Computed values

At the r²SCAN+rVV10 level, Cd₂Se₄SrZn in I-4, #82 shows a κ_ph,a (300 K, r2SCAN BTE) of 0.93 W m⁻¹ K⁻¹, a κ_ph(300 K) parallel to b from the Peierls–Boltzmann equation at the r²SCAN level of 0.93 W m⁻¹ K⁻¹, a c-axis lattice thermal conductivity at 300 K from the Boltzmann transport equation with r2SCAN of 0.63 W m⁻¹ K⁻¹, a phonon mean-free-path at a normalised accumulated thermal conductivity of 0.5 at 300 K (Peierls–Boltzmann equation, r²SCAN) of 4.5 nm, a Tr(κ_L)/3 of the isotopically pure material at 300 K (BTE, r2SCAN functional) of 0.83 W m⁻¹ K⁻¹ and a four-phonon contribution to the total scattering rate of heat-carrying phonons at 300 K (BTE, r2SCAN) of 18.8 %.
According to isotropic Eliashberg theory in r²SCAN, C₂TiV in R-3m, #166 has a r2SCAN superconducting transition temperature from isotropic Eliashberg theory including any spin-orbit correction of 4.8 K.
According to r²SCAN+U, As₃CaCoO₁₂Ti in R3c, #161 has a V/N of 14.0 A^3/atom.
At the r²SCAN level, AgInPo₄Zn₂(102) surface in I-42m, #121 shows a surface energy per unit area of 0.24 J/m².
At the r²SCAN level, the (131) surface of MnNi3Ga in Cmmm shows a surface energy per unit area of 2.01 J/m².
According to the Bethe-Salpeter equation (on r²SCAN's bands), CaCo₂O₄ in Pnma, #62 has a BSE binding energy of the lowest singlet exciton of 0.660 eV, a ΔE_ST of 544.7 meV and an energy difference ΔE between the first non-dark singlet state and the lowest singlet state of 39 meV.
According to r²SCAN, AcSe₃Si in P2₁/c, #14 has an elastic shear modulus of 20 GPa and a modulus of elasticity in tension of 51 GPa.
At the r²SCAN level, La2Pd3Cu2 in Cmcm shows a V/N of 20.2 A^3/atom.
At the perturbation theory (r²SCAN+U) level, GaNaO₈W₂ in C2/c, #15 (temperature: 900, bands: hse06, carriers: electrons, doping: 19) shows a high-frequency dielectric constant ε_∞ used in the AMSET calculation of 4.3.
According to r²SCAN, WGe2 in P6222 has an elastic shear modulus of 109 GPa and a modulus of elasticity in tension of 274 GPa.
According to r²SCAN, ordered TbSe₀.₅S₀.₅(100) surface in I4₁/amd, #141 has a work function φ of 2.59 eV.
According to Meep, on r²SCAN, Ga₂Ti in I4₁/amd, #141 has a wire-grid polarizer extinction ratio at 193 nm of 19.6 dB and a wire grid polarizer transmission (193 nm) of 41 %.